Computed values

Crystal, Space group, System, Functional, Remark, Maximum zone-center phonon frequency (no LO-TO splitting) [1/cm]
Hg2Cd2S3Te, R3m, -, PET-OMat-S (machine-learned potential), without LO-TO splitting, 271
LaCo2SnSi, I4mm, on the lattice of LaCo2SiGe, PET-OMat-S (machine-learned potential), without LO-TO splitting, 415
CoCu₂Al, No. 47, -, DFT-PBEsol, without LO-TO splitting, 327
Ti₂GaN, No. 166, shear strain of +0.75% between the [1-100] and [0001] directions, PET-OMat-S (machine-learned potential), without LO-TO splitting, 599
stannite Cu2ZnGeS4, I-42m, +1.6% uniaxial strain along [001], MACE-MPA-0+D3(BJ) (machine-learned potential), without LO-TO splitting, 354
K₂Na₂SiO₄, No. 12, -, DFT-HSE06, without LO-TO splitting, 689
CuHg₂AlSe₄, No. 82, -, PET-MAD-S 1.6 (machine-learned potential), without LO-TO splitting, 348
Sr₄Pt, No. 10, -, rev-vdW-DF2, without LO-TO splitting, 136
Mg₂CdZn₃Te₆, No. 156, +1.6% biaxial strain parallel to (0001), DFT-PBEsol, without LO-TO splitting, 279
Re₃Si₄, No. 139, pressurized to 16 GPa, PET-MAD-S 1.6 (machine-learned potential), without LO-TO splitting, 462
Ba₂Nb₂O₇, No. 12, pressurized to 8 GPa, DFT-PBEsol, without LO-TO splitting, 843
HfNb2N, P4/nmm, +1% biaxial strain in the (001) plane, DFT-r2SCAN, without LO-TO splitting, 560
Hf₂PtNiGe₂, No. 160, in the unit cell of Ti₂PtNiGe₂, DFT-HSE06, without LO-TO splitting, 295
K2CdSiTe4, I-42m, -, PET-MAD-S 1.6 (machine-learned potential), without LO-TO splitting, 335
CsKO, No. 160, -, DFT-PBEsol, without LO-TO splitting, 272
KCdClBr₂, No. 11, -, MACE-MPA-0 (machine-learned potential), doubtful: it relaxed to a cell whose proportions differ from the given one's by over 8%; without LO-TO splitting, 227
Ta₂Co, No. 140, "+2% equibiaxial strain in (110), other strain components zero", DFT-HSE06, without LO-TO splitting, 297
CsYW₂O₈, No. 164, -, DFT-PBEsol, without LO-TO splitting, 987
KRhS₂, No. 164, -, AM05, without LO-TO splitting, 324
ClI, No. 14, -, r²SCAN+D3(BJ), without LO-TO splitting, 313
ordered AlI₀.₅Br₀.₅, No. 12, in the unit cell of Ga₂IBr, rVV10, without LO-TO splitting, 508
CsK₂Cl₃, No. 164, in the unit cell of CsK₂Br₃, DFT-r2SCAN, without LO-TO splitting, 150
Sn₃Se₂Te, No. 15, -, PET-MAD-S 1.6 (machine-learned potential), without LO-TO splitting, 129
AsFCl₂, No. 8, pressurized to 4.5 GPa, HSE06+D3(BJ), without LO-TO splitting, 566
ordered Si₂.₅Ge₀.₅C₂, No. 8, -, PET-OMAD-S (machine-learned potential), without LO-TO splitting, 807
NbCoNiAl, No. 216, -, DFT-HSE06, doubtful; without LO-TO splitting, 303
YAgAs, No. 194, -, MACE-MPA-0 (machine-learned potential), without LO-TO splitting, 201
CsZnTlF4, I4mm, -, DFT-PBEsol, without LO-TO splitting, 391
Hg₄Be₃Se₂Te₅, No. 160, -, PET-OMat-S (machine-learned potential), without LO-TO splitting, 506
InGa₅TlSb₇, No. 160, -, DFT-PBEsol, without LO-TO splitting, 211
Ge₂As₂Te₅, No. 164, "-2.4% equibiaxial strain in (10-10), other strain components zero", r²SCAN+rVV10, without LO-TO splitting, 200
HfZr₂, No. 191, -, SevenNet-l3i5 (machine-learned potential), without LO-TO splitting, 159